At the r²SCAN+rVV10 with HSE06 band edges level, SiO2(001) [I-42d] grown on tetragonal Cu2WS4(001) shows a valence band offset of SiO2 with respect to Cu2WS4 of -3.26 eV and a conduction band offset of SiO2 with respect to Cu2WS4 of 2.27 eV. At the r²SCAN+rVV10 with HSE06 band edges level, trigonal La2O2Se(01-11) grown on enargite-type Cu3PSe4(010) shows a valence band offset of La2O2Se with respect to Cu3PSe4 of -0.39 eV and a conduction band offset of La2O2Se with respect to Cu3PSe4 of 1.80 eV. Experiment gives the interface of InSb with CdTe a valence band offset of 0.87 eV (InSb's edge is the higher). At the r²SCAN+rVV10 with HSE06 band edges level, cubic InSb(110) grown on cubic CdTe(110) shows a valence band offset of InSb with respect to CdTe of 0.74 eV and a conduction band offset of InSb with respect to CdTe of -0.47 eV. Measurements on the interface of GaAs with In0.5Al0.5P find a valence band offset of 0.62 eV (GaAs's edge is the higher) and a conduction band offset of 0.31 eV (In0.5Al0.5P's edge is the higher). According to r²SCAN+rVV10 with HSE06 band edges, cubic GaAs(110) grown on tetragonal AlInP2(100) [zincblende (110)], fit 3 (remark: this method missed its lab check) has a valence band offset of GaAs with respect to AlInP2 of 0.68 eV and a conduction band offset of GaAs with respect to AlInP2 of -0.20 eV. At the r²SCAN+rVV10 with HSE06 band edges level, P21/c Ba2Bi2O5(10-1) on P4mm PbTiO3(100) shows a valence band offset of Ba2Bi2O5 with respect to PbTiO3 of -0.26 eV and a conduction band offset of Ba2Bi2O5 with respect to PbTiO3 of -0.39 eV. At the r²SCAN+rVV10 with dielectric-dependent hybrid r²SCAN band edges level, P-4m2 AlInAs2(112) [zincblende (110)] on I-42d CdSnAs2(110), fit 3 (remark: not checked against measurements) shows a valence band offset of AlInAs2 with respect to CdSnAs2 of -0.35 eV and a conduction band offset of AlInAs2 with respect to CdSnAs2 of 1.05 eV. According to r²SCAN+rVV10 with HSE06 band edges, rhombohedral Al4C3(0001) grown on monoclinic Bi2O3(010) has a valence band offset of Al4C3 with respect to Bi2O3 of 1.21 eV. According to r²SCAN+rVV10 with HSE06 band edges, tetragonal ZnGeAs2(110) grown on triclinic Ca2V2O7(001) has a valence band offset of ZnGeAs2 with respect to Ca2V2O7 of 3.69 eV and a conduction band offset of ZnGeAs2 with respect to Ca2V2O7 of 0.20 eV. According to r²SCAN+rVV10 with HSE06 band edges, tetragonal Rb2CaH4(001) grown on monoclinic B4C(010) has a valence band offset of Rb2CaH4 with respect to B4C of -1.55 eV and a conduction band offset of Rb2CaH4 with respect to B4C of -0.91 eV. At the r²SCAN+rVV10 with HSE06 band edges level, trigonal GaAsO4(0001) grown on hexagonal Nd2O3(0001) (remark: 4f levels left out) shows a valence band offset of GaAsO4 with respect to Nd2O3 of -1.91 eV and a conduction band offset of GaAsO4 with respect to Nd2O3 of -1.87 eV. According to r²SCAN+rVV10 with HSE06 band edges, P42/mnm MgF2(110) on P42/nmc HfO2(100) has a valence band offset of MgF2 with respect to HfO2 of -2.95 eV and a conduction band offset of MgF2 with respect to HfO2 of 0.38 eV. At the r²SCAN+rVV10 with HSE06 band edges level, I4/mmm Bi2O2Se(103) on Pnma Sb2Se3(101) shows a valence band offset of Bi2O2Se with respect to Sb2Se3 of -0.08 eV. According to r²SCAN+rVV10 with dielectric-dependent hybrid r²SCAN band edges, cubic Si(100) grown on tetragonal ZnSiAs2(100), fit 2 (remark: this method missed its lab check) has a valence band offset of Si with respect to ZnSiAs2 of -0.22 eV and a conduction band offset of Si with respect to ZnSiAs2 of -0.88 eV. According to r²SCAN+rVV10 with HSE06 band edges, tetragonal LuVO4(110) grown on orthorhombic CaSc2O4(001) has a valence band offset of LuVO4 with respect to CaSc2O4 of -0.60 eV and a conduction band offset of LuVO4 with respect to CaSc2O4 of -1.37 eV. According to r²SCAN+rVV10 with dielectric-dependent hybrid r²SCAN band edges, tetragonal ZnSnP2(100) grown on tetragonal MgSiAs2(001), fit 3 (remark: not checked against measurements) has a valence band offset of ZnSnP2 with respect to MgSiAs2 of 0.18 eV and a conduction band offset of ZnSnP2 with respect to MgSiAs2 of -0.01 eV. According to r²SCAN+rVV10 with HSE06 band edges, P42/m La2Pd2O5(100) on Pnnm OsSb2(010) has a valence band offset of La2Pd2O5 with respect to OsSb2 of -1.40 eV and a conduction band offset of La2Pd2O5 with respect to OsSb2 of 0.57 eV.